Simulation summary

With phonons at Γ and the response to a field (r²SCAN), we obtain for monoclinic MgCaGe2O6 in C2/c a relative permittivity ε_r (static, AMSET input) of 8.9 and an effective polar optical phonon energy of 65 meV. With DFT (r2SCAN), we obtain for Cd2Zn2TeSe3 in C2 a largest eigenvalue of κ_lat (r2SCAN, phonon BTE, T = 300 K) of 5.21 W/mK and a r2SCAN gain in phonon thermal conductivity at 300 K with all elements monoisotopic of 1.5 %. With DFT (r2SCAN), we obtain for V6GeC3 in P21/m a shear modulus of 113 GPa and an E of 292 GPa. With Boltzmann equation in r²SCAN, with Sr's mass set to 40.1, we obtain for rhombohedral SrZrB2O6 in R-3 (temperature: 300, mass of: Sr, mass: 40.1) an average lattice thermal conductivity at 300 K (BTE, r2SCAN) with the atomic mass of one element changed of 5.25 W/mK, a lattice thermal conductivity along the most conductive direction at 300 K (BTE, r2SCAN, atomic mass of one element changed) of 6.08 W/mK, a lowest directional κ_L at 300 K (r2SCAN, phonon BTE, mass of one element altered) of 3.59 W/mK, a ratio of maximum to minimum directional lattice thermal conductivity at 300 K from the Boltzmann transport equation with r2SCAN and an altered atomic mass for one element of 1.69, a r2SCAN BTE isotope-pure κ_ph at T = 300 K, averaged over directions, with one element assigned a different mass of 5.32 W/mK and an average frequency-normalised phonon broadening at 300 K from Boltzmann transport in r2SCAN with a modified mass for one element of 2.22 %.